When beta-NaN3 is calculated with DD-r2SCANH, the excess of the least direct gap over the band gap by DD-r2SCANH is 0.51 eV. We ran r2SCAN, averaged at 300 K on α-SnO (P4/nmm) and found that its mean hole mass is 1.40 mₑ. We ran a fit to the RPA's screening (on r2SCAN's bands) on Si6B2As4O21 (No. 143) and found that its inverse range of the screening is 1.34 Å⁻¹. When Ti2MoGeC2 (No. 194) is calculated with PBEsol, the logarithmic mean energy of the phonons that couple is 22.9 meV, the London penetration depth without defects is 47 nm, the coherence length without defects is 111 nm, the spread of the superconducting gap over the Fermi surface is 64 % and the product of λ and the phonons' mean square energy is 853 meV². When NaTe2O6 (C2/m) is calculated with r2SCAN, the density is 4.47 g/cm³, the energy above competing phases is 57 meV/atom and the cohesive energy is 3.69 eV/atom. When KB2F7 (P1) is calculated with r2SCAN+rVV10, the net magnetic moment is 0.00 μB per atom. We ran r2SCAN+rVV10 on RbK2PtGe4 (No. 59) and found that its formation energy is -0.30 eV per atom. When LuWSe2Br3 (C2) is calculated with r2SCAN+rVV10 with independent particles and HSE06's gap, at long wavelengths, the long-wave birefringence by independent particles is 0.372 and the long-wave refractive index by independent particles is 2.51. We ran PBEsol on SrPd2Tl2 (No. 139) (wavelength: 633, thickness: 10) and found that its least plasma energy over polarisations is 4.40 eV, its reflectance at 633 nm is 69 %, its plasmonic quality −ε1/ε2 at 633 nm is 0.95, its lightness L* is 81, its redness a* is 4 and its yellowness b* is 24. When In4GeO4 (No. 82) is calculated with r2SCAN, the density is 5.61 g/cm³, the energy above competing phases is 260 meV/atom and the cohesive energy is 3.87 eV/atom. When Cs3H(SH)2 (C2/m) is calculated with r2SCAN+rVV10, the net magnetic moment is 0.00 μB per atom. We ran r2SCAN on SrIrGe3 (No. 107) and found that its volume is 20.3 Å³ per atom.